| Crystal | Symmetry | System | Functional | Result |
|---|---|---|---|---|
| Zn4Cd3O7 | Cm | Cu incorporated on the Zn sublattice (site 3 of 4), on 1 of 12 sublattice sites | PBEsol+DMFT | largest long-lived d-shell local moment in the paramagnetic state 0.953 Bohr magnetons; max. instantaneous d moment 0.981 Bohr magnetons |
| MgMnF4 | P21/c | Br substituting for F (next to 1 Mg and 2 Mn), 1 in 24 | PBEsol+DMFT | largest long-lived d-shell local moment in the paramagnetic state 4.927 Bohr magnetons; max. instantaneous d moment 4.934 Bohr magnetons |
| D03 GaFe3 | - | Sc incorporated on the Fe sublattice (next to 8 Fe), on 1 of 24 sublattice sites | PBEsol+DMFT | largest long-lived d-shell local moment in the paramagnetic state 2.371 Bohr magnetons; max. instantaneous d moment 2.641 Bohr magnetons |
| CoSn4 | P4/nbm | (100) surface, 12.4 Å film | PBEsol+DMFT | largest long-lived d-shell local moment in the paramagnetic state 0.202 Bohr magnetons; max. instantaneous d moment 1.370 Bohr magnetons; effective mass enhancement 1.207 |
| VTe4 | - | Mn substituting for V in a sheet, 1 in 4 | PBEsol+DMFT | largest long-lived d-shell local moment in the paramagnetic state 4.555 Bohr magnetons; max. instantaneous d moment 4.615 Bohr magnetons |
| β-Mn-type Al2Mo3C | - | Fe incorporated on the Mo sublattice, on 1 of 12 sublattice sites | PBEsol+DMFT | largest long-lived d-shell local moment in the paramagnetic state 1.506 Bohr magnetons; max. instantaneous d moment 2.189 Bohr magnetons |
| (110)-oriented Ni2PdPtFe6 surface | P4mm | film thickness 3.7 Å | PBEsol+DMFT | largest long-lived d-shell local moment in the paramagnetic state 2.865 Bohr magnetons; max. instantaneous d moment 2.970 Bohr magnetons |
| Ga2Rh3Mn | P2/m | - | PBEsol+DMFT | largest long-lived d-shell local moment in the paramagnetic state 3.966 Bohr magnetons; max. instantaneous d moment 4.069 Bohr magnetons |
| MoV4SSe9 | R3m | neutral V vacancy (site 4 of 4), 45-atom cell | PBEsol+DMFT | largest long-lived d-shell local moment in the paramagnetic state 0.653 Bohr magnetons; max. instantaneous d moment 1.911 Bohr magnetons |
| AlCo2Hf | Fm-3m | Zr incorporated on the Hf sublattice, on 1 of 8 sublattice sites | PBEsol+DMFT | largest long-lived d-shell local moment in the paramagnetic state 0.364 Bohr magnetons; max. instantaneous d moment 1.416 Bohr magnetons |
| MnRhSe4 | P2/m | two-dimensional crystal, 2-layer stack | PBEsol+DMFT | largest long-lived d-shell local moment in the paramagnetic state 3.138 Bohr magnetons; max. instantaneous d moment 3.375 Bohr magnetons |
| L12 Ni3Pt | - | Nb incorporated on the Pt sublattice, on 1 of 8 sublattice sites | PBEsol+DMFT | largest long-lived d-shell local moment in the paramagnetic state 0.296 Bohr magnetons; max. instantaneous d moment 1.743 Bohr magnetons |
| CrZr2HfN4 | I-4m2 | neutral Hf vacancy, 32 atoms/cell | PBEsol+DMFT | largest long-lived d-shell local moment in the paramagnetic state 3.034 Bohr magnetons; max. instantaneous d moment 3.306 Bohr magnetons |
| V3Te2Se4 | Cm | - | PBEsol+DMFT | largest long-lived d-shell local moment in the paramagnetic state 0.568 Bohr magnetons; max. instantaneous d moment 1.962 Bohr magnetons; effective mass enhancement 1.448 |
| Ni2Si | - | film, in (100) orientation,, ~8 Å thick | PBEsol+DMFT | largest long-lived d-shell local moment in the paramagnetic state 0.047 Bohr magnetons; max. instantaneous d moment 0.983 Bohr magnetons; effective mass enhancement 1.234 |
| (001)-oriented Ni6Pt5Co surface | Immm | film thickness 11.2 Å | PBEsol+DMFT | largest long-lived d-shell local moment in the paramagnetic state 1.693 Bohr magnetons; max. instantaneous d moment 1.929 Bohr magnetons |